Computed values

According to HSE06 on r²SCAN geometries, an H atom (no metal; nearest O at 2.08 and 2.44 Å) with the most spin in its sphere at interstitial H (charge 0; as unbonded H; nearest metals Zn at 2.4 Å, Ga at 2.6 Å, Ga at 2.7 Å, Ga at 2.7 Å and Ga at 2.8 Å) in amorphous gallium-zinc oxide (5:1 Ga:Zn) (remark: a learned potential made the glass; this form is never the stable one in HSE06) has an isotropic part of the ¹H hyperfine tensor of 1264 MHz, a principal value of A(¹H) with the smallest magnitude of 1259 MHz, an A_mid(¹H) (hyperfine principal value of intermediate magnitude) of 1265 MHz and a strongest principal hyperfine coupling to the hydrogen-1 nucleus of 1267 MHz.
According to HSE06 on r²SCAN geometries, an H atom (neighbours Ga at 1.54 Å (which has 3 O), Ga at 1.93 Å (4 O); nearest O at 2.38 and 2.50 Å) at an O vacancy with one H 2.9 Å away (charge 0; as H on metal; the missing O was bonded to 3 Ga; the metals nearest to the vacant site are Ga at 1.4 Å, Ga at 1.8 Å, Ga at 2.6 Å, Ga at 3.4 Å and Ga at 3.5 Å) in a-Ga₂O₃ (remark: not checked against measurements; a learned potential made the glass; this form is never the stable one in HSE06) has an isotropic part of the ¹H hyperfine tensor of 2.6 MHz, a principal value of A(¹H) with the smallest magnitude of 0.9 MHz, an A_mid(¹H) (hyperfine principal value of intermediate magnitude) of 1.3 MHz and a strongest principal hyperfine coupling to the hydrogen-1 nucleus of 5.6 MHz.
According to r2SCAN meta-GGA, an H atom (neighbours In at 1.79 Å (which has 5 O), In at 1.98 Å (5 O); nearest O at 2.47 and 2.52 Å) at an O vacancy with one H 3.8 Å away (charge 0; as H on metal; the missing O was bonded to 2 In and 1 Zn; the metals nearest to the vacant site are Zn at 1.6 Å, Ga at 1.8 Å, Zn at 2.2 Å, Zn at 3.1 Å and In at 3.1 Å) in a-InGaZnO (In:Ga:Zn = 2:1:2) (remark: not checked against measurements; a learned potential made the glass; this form is never the stable one in HSE06) has an isotropic part of the ¹H hyperfine tensor of 10.3 MHz, a principal value of A(¹H) with the smallest magnitude of 9.4 MHz, an A_mid(¹H) (hyperfine principal value of intermediate magnitude) of 9.7 MHz and a strongest principal hyperfine coupling to the hydrogen-1 nucleus of 11.9 MHz.
According to r2SCAN meta-GGA, an H atom (neighbours Ga at 1.86 Å (which has 4 O); nearest O at 2.43 and 2.44 Å; H at 0.922 Å) at an O vacancy holding two H (charge +1; as H2; the missing O was bonded to 2 Ga and 2 Zn; nearest metals Ga at 2.2 Å, Ga at 2.3 Å, Zn at 2.3 Å, Zn at 2.4 Å and Zn at 3.4 Å) in amorphous gallium-zinc oxide (2:1 Ga:Zn) (remark: not checked against measurements; a learned potential made the glass; this form is never the stable one in HSE06) has an isotropic part of the ¹H hyperfine tensor of 242 MHz, a principal value of A(¹H) with the smallest magnitude of 227 MHz, an A_mid(¹H) (hyperfine principal value of intermediate magnitude) of 228 MHz and a strongest principal hyperfine coupling to the hydrogen-1 nucleus of 273 MHz.
According to LAK on r²SCAN geometries, an H atom (neighbours Zn at 1.66 Å (which has 3 O), Zn at 1.67 Å (3 O); nearest O at 2.72 and 2.85 Å) at an O vacancy holding one H (charge 0; as H on metal; the missing O was bonded to 4 Zn; nearest metals Zn at 1.9 Å, Zn at 2.1 Å, Zn at 2.1 Å, Zn at 2.7 Å and Zn at 3.3 Å) in amorphous In-Zn oxide (In:Zn = 1:3) (remark: not checked against measurements; a learned potential made the glass; the structure isn't a minimum in HSE06; it may ionize in a larger cell; this form is never the stable one in HSE06) has an isotropic part of the ¹H hyperfine tensor of 7.1 MHz, a principal value of A(¹H) with the smallest magnitude of 6.3 MHz, an A_mid(¹H) (hyperfine principal value of intermediate magnitude) of 6.6 MHz and a strongest principal hyperfine coupling to the hydrogen-1 nucleus of 8.3 MHz.
According to LAK on r²SCAN geometries, an H atom (neighbours Zn at 1.63 Å (which has 3 O), Zn at 1.71 Å (3 O); nearest O at 2.49 and 2.79 Å) at an O vacancy holding one H (charge 0; as H on metal; the missing O was bonded to 5 Zn; nearest metals Zn at 2.0 Å, Zn at 2.2 Å, Zn at 2.2 Å, Zn at 2.4 Å and Zn at 2.5 Å) in amorphous gallium-zinc oxide (1:5 Ga:Zn) (remark: not checked against measurements; a learned potential made the glass; it may ionize in a larger cell; this form is never the stable one in HSE06) has an isotropic part of the ¹H hyperfine tensor of 47.4 MHz, a principal value of A(¹H) with the smallest magnitude of 44.5 MHz, an A_mid(¹H) (hyperfine principal value of intermediate magnitude) of 44.7 MHz and a strongest principal hyperfine coupling to the hydrogen-1 nucleus of 52.9 MHz.
At the r2SCAN meta-GGA level, an H atom (neighbours Zn at 1.63 Å (which has 2 O), Zn at 1.69 Å (3 O); nearest O at 2.59 and 2.66 Å) at an O vacancy holding one H (charge 0; as H on metal; the missing O was bonded to 1 Ga and 3 Zn; nearest metals Zn at 1.6 Å, Ga at 1.8 Å, Zn at 2.2 Å, Zn at 2.7 Å and Zn at 3.5 Å) in a-InGaZnO (In:Ga:Zn = 1:3:6) (remark: not checked against measurements; a learned potential made the glass; this form is never the stable one in HSE06) shows an isotropic part of the ¹H hyperfine tensor of 161 MHz, a principal value of A(¹H) with the smallest magnitude of 158 MHz, an A_mid(¹H) (hyperfine principal value of intermediate magnitude) of 160 MHz and a strongest principal hyperfine coupling to the hydrogen-1 nucleus of 165 MHz.
At the r2SCAN meta-GGA level, an H atom (neighbours Ga at 1.62 Å (which has 2 O), In at 2.06 Å (5 O); nearest O at 2.36 and 2.48 Å) at an O vacancy with one H 2.8 Å away (charge 0; as H on metal; the missing O was bonded to 2 In and 1 Ga; the metals nearest to the vacant site are Ga at 1.8 Å, Ga at 2.3 Å, In at 2.4 Å, Zn at 2.5 Å and In at 2.9 Å) in a-InGaZnO (In:Ga:Zn = 4:2:3) (remark: not checked against measurements; a learned potential made the glass; it may ionize in a larger cell; this form is never the stable one in HSE06) shows an isotropic part of the ¹H hyperfine tensor of 162 MHz, a principal value of A(¹H) with the smallest magnitude of 158 MHz, an A_mid(¹H) (hyperfine principal value of intermediate magnitude) of 159 MHz and a strongest principal hyperfine coupling to the hydrogen-1 nucleus of 168 MHz.
According to LAK on r²SCAN geometries, an H atom (neighbours Ga at 1.54 Å (which has 3 O), Ga at 2.08 Å (4 O); nearest O at 2.28 and 2.47 Å) at an O vacancy with one H 3.7 Å away (charge 0; as H on metal; the missing O was bonded to 3 Ga; the metals nearest to the vacant site are Ga at 1.7 Å, In at 2.2 Å, In at 2.3 Å, In at 3.0 Å and Ga at 3.4 Å) in amorphous indium-gallium oxide (1:2 In:Ga) (remark: not checked against measurements; a learned potential made the glass; this form is never the stable one in HSE06) has an isotropic part of the ¹H hyperfine tensor of 9.8 MHz, a principal value of A(¹H) with the smallest magnitude of 8.2 MHz, an A_mid(¹H) (hyperfine principal value of intermediate magnitude) of 9.0 MHz and a strongest principal hyperfine coupling to the hydrogen-1 nucleus of 12.2 MHz.
According to LAK on r²SCAN geometries, an H atom (neighbours Ga at 1.61 Å (which has 3 O); nearest O at 2.68 and 2.79 Å) at an O vacancy holding one H (charge 0; as H on metal; the missing O was bonded to 2 In and 1 Ga; nearest metals Ga at 2.1 Å, In at 2.4 Å, In at 2.8 Å, In at 3.2 Å and In at 3.5 Å) in a-InGaZnO (In:Ga:Zn = 10:1:1) (remark: not checked against measurements; a learned potential made the glass; it may ionize in a larger cell; this form is never the stable one in HSE06) has an isotropic part of the ¹H hyperfine tensor of 27.3 MHz, a principal value of A(¹H) with the smallest magnitude of 25.7 MHz, an A_mid(¹H) (hyperfine principal value of intermediate magnitude) of 26.3 MHz and a strongest principal hyperfine coupling to the hydrogen-1 nucleus of 30.0 MHz.
At the HSE06 on r²SCAN geometries level, an H atom (neighbours Ga at 1.54 Å (which has 3 O), Ga at 2.02 Å (5 O); nearest O at 2.32 and 2.46 Å) at an O vacancy holding one H (charge 0; as H on metal; the missing O was bonded to 3 Ga; nearest metals Ga at 1.9 Å, Ga at 1.9 Å, Ga at 2.5 Å, Ga at 3.3 Å and Ga at 3.5 Å) in amorphous In-Ga oxide (In:Ga = 1:5) (remark: not checked against measurements; a learned potential made the glass; this form is never the stable one in HSE06) shows an isotropic part of the ¹H hyperfine tensor of 3.8 MHz, a principal value of A(¹H) with the smallest magnitude of 2.5 MHz, an A_mid(¹H) (hyperfine principal value of intermediate magnitude) of 2.9 MHz and a strongest principal hyperfine coupling to the hydrogen-1 nucleus of 6.2 MHz.
According to HSE06 on r²SCAN geometries, an H atom (neighbours Ga at 1.62 Å (which has 4 O), In at 2.07 Å (6 O); nearest O at 2.35 and 2.58 Å) at an O vacancy with one H 3.4 Å away (charge 0; as H on metal; the missing O was bonded to 2 In and 2 Ga; the metals nearest to the vacant site are In at 2.2 Å, In at 2.3 Å, Zn at 2.4 Å, In at 2.7 Å and Ga at 3.2 Å) in a-InGaZnO (In:Ga:Zn = 2:3:1) (remark: not checked against measurements; a learned potential made the glass; this form is never the stable one in HSE06) has an isotropic part of the ¹H hyperfine tensor of 4.1 MHz, a principal value of A(¹H) with the smallest magnitude of 3.2 MHz, an A_mid(¹H) (hyperfine principal value of intermediate magnitude) of 3.7 MHz and a strongest principal hyperfine coupling to the hydrogen-1 nucleus of 5.5 MHz.
At the HSE06 on r²SCAN geometries level, an H atom (neighbours Zn at 1.64 Å (which has 2 O), Zn at 1.71 Å (3 O); nearest O at 2.79 and 3.03 Å) at an O vacancy holding one H (charge 0; as H on metal; the missing O was bonded to 2 Ga and 1 Zn; nearest metals Zn at 1.6 Å, Ga at 1.9 Å, Ga at 2.7 Å, Zn at 2.8 Å and Zn at 3.6 Å) in low-density non-crystalline InGaZnO₄ (mass density 5.24 g/cm³) (remark: not checked against measurements; a learned potential made the glass; this form is never the stable one in HSE06) shows an isotropic part of the ¹H hyperfine tensor of 69.6 MHz, a principal value of A(¹H) with the smallest magnitude of 65.8 MHz, an A_mid(¹H) (hyperfine principal value of intermediate magnitude) of 66.8 MHz and a strongest principal hyperfine coupling to the hydrogen-1 nucleus of 76.4 MHz.